Calculated properties

We ran HSE06 + one-dimensional multiphonon theory on an O vacancy adjacent to a La substitutional on Hf in baddeleyite-type HfO2 (O sublattice position coordinated by 3 Hf atoms, mean separation 2.08 Å, total spin magnetization 1 μB (charge state 0), 0 μB (charge state -1)) (remark: other routes probably dominate; such values missed their lab check badly, and real capture can be far faster) and found that its direct MPE electron capture cross section at room temperature (initial charge 0) is 9.3e-17 cm², its direct MPE electron capture cross section at 150 K (initial charge 0) is 1.3e-16 cm², its direct MPE electron capture cross section at 450 K (initial charge 0) is 7.6e-17 cm², its nonradiative electron capture coefficient at room temperature, direct multiphonon emission, for a center initially in charge state 0 is 8.7e-10 cm³/s and its activation energy of the electron capture cross-section near 300 K, charge state 0 is -0.01 eV.
When paired Sc_Al and O_N substituents at the 180° DW on (10-10) in wz-AlN (IDB* inversion domain boundary, zigzag, net defect charge +1e, x, y, z = (0.333, 0.667, 0) and (-0.333, 0.333, 0) in the nonpolar parent phase, one defect in every 93 Å² of boundary) is calculated with r²SCAN+rVV10 (remark: not checked against measurements; uncorrected for its images' field, which can attract the wall), the defect–domain-wall binding energy (positive = attractive) is 0.206 eV and the magnitude of the defect energy difference between the two domains is 0.000 eV.
We ran LAK on r²SCAN geometries on an O atom (bonded to 4 In; 2.61 Å from the defect) at interstitial H (charge -1; as H on metal; nearest metals In at 1.8 Å, In at 2.0 Å, In at 2.2 Å, In at 3.0 Å and In at 3.4 Å) in In2O3 (amorphous) (remark: such values missed their lab check; a learned potential made the glass; usually not the lowest form at this charge; includes a lasting rearrangement of the glass) and found that its ¹⁷O quadrupole coupling constant (C_Q) is 2.77 MHz.
When an O atom (neighbours Zn at 1.98 Å (which has 3 O), In at 2.08 Å (6 O), In at 2.16 Å (6 O); 3.37 Å from the defect) at an O vacancy (charge 0; the missing O was bonded to 1 In and 2 Zn; nearest metals In at 1.8 Å, Zn at 1.8 Å, Zn at 2.2 Å, Zn at 2.8 Å and In at 3.4 Å) in amorphous In-Ga-Zn oxide (In:Ga:Zn = 1:1:2) (1 eV broadening, energy scale calibrated to ZnO's measured peak) is calculated with LAK with a full core hole on r²SCAN geometries (remark: not checked against measurements; a learned potential made the glass), the O K-edge XAS peak cross-section (1st of 3 peaks) is 0.81 Mb, the O K-edge absorption cross section at the 2nd of 3 peaks is 0.76 Mb and the O K-edge absorption cross section at the 3rd of 3 peaks is 0.57 Mb.
When interstitial Ru in Ru2Al3 (I4/mmm) is calculated with GGA-PBEsol (remark: the same calculation in r2SCAN missed its lab check on diffusion in compounds; a lower path may exist; uses lower magnetic states in which it wasn't relaxed), the migration barrier perpendicular to the c axis is 0.27 eV, the E_a for diffusion in the a–b plane, formation energy included, stoichiometric material at 300 °C is 6.39 eV, the migration energy along the c axis is 0.35 eV and the activation energy for diffusion along c (formation + migration), stoichiometric crystal at 300 °C is 6.47 eV.
We ran LAK on r²SCAN geometries on an O atom (bonded to 1 Ga and 3 Zn; 2.73 Å from the defect) at an O vacancy holding two H (charge 0; as two H on metals; the missing O was bonded to 1 In, 1 Ga and 1 Zn; nearest metals Zn at 2.6 Å, In at 2.6 Å, Ga at 2.7 Å, Zn at 2.9 Å and Zn at 3.2 Å) in a-InGaZnO4 at a low density of 5.53 g/cm³ (remark: such values missed their lab check; a learned potential made the glass) and found that its ¹⁷O quadrupole coupling constant (C_Q) is -1.93 MHz.
We ran r²SCAN-D4/SMD//B3LYP-D4 on the rupture of the Si–N linkage of Si(NH2)3-NHSiH3, a molecular model of silicon nitride, by HF together with HCl in aqueous medium (associative alternative to the most favorable pathway found, 1 M etchant as a preformed complex, 3 added explicit waters) (remark: this method missed its lab check; ωB97M-V's Si-N barriers are far below those from measured etch rates) and found that its Δ‡G at 25 °C (greatest increase from the reactants or any preceding local minimum) is 54.3 kJ/mol.
When an O vacancy with added 2 H near the interface of amorphous Al2O3 on β-Ga2O3(-201) (1.1 Å into the β-Ga2O3 from interface 1) is calculated with HISS (remark: one site in one model; the passivant doesn't stay bonded at the defect; includes a wider rearrangement of the stack; the same calculation in HSE06 missed its lab check), the thermodynamic transition level ε(+4/+2) relative to the β-Ga2O3 VBM is 3.25 eV.